First-principles data

Task: estimate the r²SCAN+U result for FeAsO3 (No. 14).
Answer: magnetization M 0.00 μB/atom

Q: What does r²SCAN+rVV10 give for HfRbON (No. 61)?
A: The bulk modulus is 51 GPa.